Computed values

[DFT (r2SCAN)] CaMn₃TiO₈ (calcium manganese titanium oxide) (Cm): theoretical energy band gap = 1.2 eV
[r2SCANh] LiAsO3 (R3c): theoretical smallest valence-to-conduction band separation at the same k-point = 3.42 eV, volumetric mass density = 5.15 g cm⁻³ [measured: LiAsO3 (C2/c): density 3.66 g/cm³ (single crystal, pycnometry)]
[linear response in PBEsol] Sr-Ca compound Sr₂Ca (P3̄m1): electron-phonon coupling parameter λ_el-ph = 0.26
[DFT (r2SCAN)] LiCuSe (lithium copper selenide) (P4/nmm): cell volume per atom = 17 Å^3/atom
[DFT-PBE] LaScAs (lanthanum scandium arsenide) (I4/mmm): formation energy from the elements = -1.0 eV atom⁻¹
[r2SCAN+rVV10] Tl₃CdF₅ (thallium cadmium fluoride) (P4/nmm): formation energy from the elements = -2.1 eV atom⁻¹
[DFT (r2SCAN)] La₂AlGe₂ (lanthanum aluminum germanide) (Immm): cell volume per atom = 25 Å^3/atom
[DFT (r2SCAN)] ScPdGe (scandium palladium germanide) (P6̄2m): formation energy from the elements = -1.0 eV atom⁻¹